Task: estimate the PBE0-D3(BJ) on r²SCAN+rVV10 geometries result for one H2O molecule in Al3O3N in the amorphous state (lowest-energy solute site in one amorphous cell, centred 1.88 Å from the nearest atom of the solute-free host, minimum solute–host separation r(H–O) = 1.77 Å) (remark: not checked against measurements; a learned potential made the glass; bonds of the glass change; for the intact gas, which may also react with the glass).
Answer: binding energy of the dissolved species in the host (free gas as zero, negative if bound) -0.14 eV

Task: estimate the r²SCAN ΔSCF on r²SCAN+rVV10 geometries result for a Si atom (bonded to N and 3 C) of intact adsorbed SiMe3(NMe2) on uncovered (111) face of copper (adsorbed at an areal density of 1.14/nm²) (remark: its lab check passed, but had no case like this; the hole is probably overscreened in this small cell).
Answer: Si 2p3/2 binding energy (referenced to the Fermi level, calibrated to one measured line) 101.06 eV

Task: estimate the rev-vdW-DF2 result for H loss from CH3* to give CH2* and H* on the Si-terminated (10-11) facet of hexagonal-phase MoSi2.
Answer: r(C···H) of the scissile bond in the transition structure 1.72 angstrom, abs(ν_imag) at the TS, rigid slab 880 cm⁻¹, net adsorbate charge at the transition state from Bader analysis -1.03 e and ΔE_ZPE‡ for the forward reaction -0.15 eV

Task: estimate the r²SCAN result for a Ga atom (bonded to 5 O; 3.67 Å from the defect) at interstitial H (charge +1; as a hydroxyl; nearest metals Ga at 2.3 Å, Ga at 2.7 Å, In at 2.8 Å, Zn at 2.9 Å and In at 3.0 Å) in a-InGaZnO4 model prepared by cooling at 3 K/ps (remark: such values missed their lab check; a learned potential made the glass; includes a lasting rearrangement of the glass).
Answer: ⁷¹Ga NMR quadrupolar coupling parameter C_Q 14.1 MHz and quadrupolar asymmetry parameter ηQ 0.58

Q: What does harmonic transition-state theory on RPBE//rev-vdW-DF2 give for CCCC* dissociation to 2 C2* on the Al termination of Al3Ti(110)?
A: The base-10 logarithm of the forward reaction rate constant in s⁻¹ at 200 °C is 4.6, the base-10 logarithm of the forward reaction rate constant in s⁻¹ at 300 °C is 6.2, the base-10 logarithm of the forward reaction rate constant in s⁻¹ at 400 °C is 7.3 and the log10(k_rev/s⁻¹) at 300 °C, per site at unit coverages is 5.0.

Task: estimate the rev-vdW-DF2 with HSE06 band edges result for Al on Dy's site in Dy2O3 (space group Ia-3) (on the 8a site with 6 O neighbours at a mean 2.28 Å, with the pure elements as reservoirs) (remark: the guest's 4f shell is frozen; not checked against measurements).
Answer: defect formation enthalpy with the Fermi energy at midgap 2.36 eV and most stable charge state with the Fermi level at midgap 0.00 e

Q: What does transition-state theory on optB88-vdW//r²SCAN+rVV10 (no better than guessing on published processes) give for the initial uptake of MoO2Cl2 after the inhibitor aniline (100 Pa; a layer with a one-molecule gap in each cell wherever it stays) on bare Mo(110) vs. a-InGaZnO4 (6.9 OH/nm²) (precursor supplied at 10 Pa) (remark: r2SCAN+rVV10 missed its lab check on sticking probabilities; first steps on ideal surfaces, not a film's selectivity; one patch of a glass that a learned potential made; the limits are for a further step that takes 1 s or no time; the slab has a lower form; this approach missed its lab check on selectivity; uptake on Mo(110) may be too high)?
A: The lower limit of log10 of the uptake-rate ratio Mo(110)/InGaZnO4 at 250 °C is 3.7 and the upper bound on log10 of the uptake-rate ratio, Mo(110) to InGaZnO4, at 250 °C is 12.4.

Task: estimate the B2GP-PLYP-D3(BJ)//ωB97X-D3(BJ) result for the formation of the CO⁺/FeCl2(CO)3⁻ ion pair in electron collisions with free FeCl2(CO)4 molecules (remark: not checked against measurements; spin-contaminated).
Answer: reaction threshold energy from thermochemistry at 0 K 12.08 eV

Q: What does r²SCAN+rVV10 give for amorphous SiO2 with OH (rearranged, 1.4 HCl adsorbed per nm²) (cell area 1.45 nm²) (remark: a rebuilt layer, which a real surface needn't reach; one patch of a glass that a learned potential made)?
A: The valence band maximum of the slab's upper half relative to vacuum is -8.54 eV and the E_CBM − E_vac for the slab's top half is -2.21 eV.

Task: estimate the PBEsol result for interstitial F at the Σ5(310)[001] STGB in CsCl-type RuAl (number of solute atoms per unit GB area = 1.18 nm⁻²) (remark: not checked against measurements).
Answer: segregation energy relative to the equivalent site in bulk RuAl (negative if bound), most stable site -2.66 eV

Task: estimate the harmonic transition-state theory on RPBE//rev-vdW-DF2 result for the dissociation of adsorbed CH3C(CH3)CH3 into adsorbed CH3C(CH2)CH3 and H on Ru(10-11).
Answer: base-10 logarithm of the forward reaction rate constant in s⁻¹ at 200 °C 13.0, base-10 logarithm of the forward reaction rate constant in s⁻¹ at 300 °C 13.1, base-10 logarithm of the forward reaction rate constant in s⁻¹ at 400 °C 13.1 and log10(k_rev/s⁻¹) at 300 °C, per site at unit coverages 5.4

Q: What does PBEsol + dilute-defect thermodynamics give for a Si self-interstitial in ditantalum silicide (space group I4/mcm, No. 140) (remark: not checked against measurements; a host atom left its site as it relaxed)?
A: The effective energy of formation of the defect at low temperature, stoichiometric crystal is 5.22 eV.

Task: estimate the harmonic transition-state theory on rev-vdW-DF2 result for the reaction AlH2(CH2CHCH2)* → AlH(CH2CHCH2)* + H* on Al/Ni-terminated NiAl(110) (remark: this method missed its lab check on barriers).
Answer: base-10 logarithm of the forward reaction rate constant in s⁻¹ at 200 °C 13.0, base-10 logarithm of the forward reaction rate constant in s⁻¹ at 300 °C 13.1, base-10 logarithm of the forward reaction rate constant in s⁻¹ at 400 °C 13.1, log10(k_rev/s⁻¹) at 300 °C, per site at unit coverages 11.0 and log10 of the probability of reaction per surface impingement from the gas at 300 °C 0.0

Task: estimate the HSE06 result for In-doped monoclinic HfO2 (P21/c) with In on 18.8% of cation sites and charge-compensating vacancies on 4.69% of O sites (relaxed lattice parameters and positions (zero stress), one Hf26In6O61 SQS, no configurational averaging) (remark: not checked against measurements).
Answer: shortest cell edge in the pseudocubic setting 5.169 angstrom, intermediate pseudocubic lattice parameter 5.169 angstrom and largest of the three pseudocubic cell lengths 5.317 angstrom

Q: What does rev-vdW-DF2//r²SCAN+rVV10 give for the reaction BH3(g) → BH2* + H* (dissociative adsorption) at two bonded surface atoms (bare Ge and bare Ge) on otherwise H-saturated Ge(110) (surface supercell of 1.36 nm²) (remark: not checked against measurements)?
A: The adsorption energy before reaction, E(adsorbed) − E(separated) is -0.88 eV and the overall reaction energy, from the separated reactants to the product is -1.03 eV.

Task: estimate the r²SCAN+rVV10 result for wurtzite-type Al0.75Sc0.25N substituted with beryllium on 6.25% of the cation sites and compensating nitrogen vacancies on 2.08% of the nitrogen sites (relaxed lattice parameters and positions (zero stress), one Al33Sc12Be3N47 SQS, no configurational averaging).
Answer: CN_eff(N) 3.7 and mean bond length around N 1.910 angstrom